1. lithium thallium cadmium telluride (LiTlCd2Te4) (Pmn21, orthorhombic), Ag_i center: r2SCAN+rVV10 M_tot(host cell + one Ag atom) − M_tot(host cell) 0.00 μ_B
2. Au3CuY3CaSi4 (C2/m, monoclinic), Vac_Cu⁰ center, under copper-rich conditions: DFT (r2SCAN) defect formation energy 1.64 eV
3. BaCuGe (P63/mmc): DFT (r2SCAN) B_0 51 GPa
4. lithium copper aluminum phosphide (Li2CuAlP2) (P-4m2, tetragonal), (112) surface plane, slab: large: the study of adsorption in HSE06 (starting from r2SCAN's structures) CO adsorption energy (HSE06) -0.43 eV
5. GaAlN2 (Pmc21): HSE06 with spin-orbit coupling where it matters, at 300 K n-type DOS effective mass m_d* at the HSE06 level 0.26 mₑ
6. Fe2NiGa (F-43m), (110) surface, slab: large: RPBE DFT (RPBE) adsorption energy for C* 1.68 eV, DFT (RPBE) adsorption energy for O* -0.30 eV, difference in energy of adsorption (C minus O) at the GGA-RPBE level 1.98 eV
7. Th2Ca2AsSe3 (I4/mmm, tetragonal): r2SCAN+rVV10 V/N 26.0 Å3/atom
8. sodium chromium fluoride (NaCrF6) (Pnma, orthorhombic): r2SCAN+U+rVV10 ρ 3.11 g/cm^3, formation energy with respect to competing phases -35 meV/atom
9. ZnCu2SiSe4 (Pna21, orthorhombic), H_i center: the study of a defect (r2SCAN, against HSE06's band edges) defect formation energy at mid-gap under the most favorable growth conditions 1.75 eV
10. ScB2C (Pbam, orthorhombic): DFT (r2SCAN) ρ 3.51 g/cm^3, formation energy with respect to competing phases 19 meV/atom, atomization energy per atom 6.66 eV per atom, DOS at the Fermi level 0.20 per eV per atom
11. rhenium technetium carbide (Re4TcC3) (P-6m2, hexagonal): DFT (r2SCAN) ρ 16.46 g/cm^3, formation energy with respect to competing phases 28 meV/atom, atomization energy per atom 7.46 eV per atom, DOS at the Fermi level 0.25 per eV per atom
12. YAgHfTe4 (P2/m): r2SCAN+rVV10 modulus of elasticity in shear 18 GPa, Young's modulus (Y) 45 GPa